Computed values

Formula, Case, Theory, Remark, E_form from 0.875 perovskite-type CaTiO3 and 0.125 perovskite-type KNbO3 [meV per formula unit]
perovskite CaTiO3 with 1 K for Ca and 1 Nb for Ti in 8 formula units, "one quasi-random cell, stress-free", r2SCAN+rVV10, not checked against measurements; the perovskite cell's tilts and polarity may come from its cation order, 85.5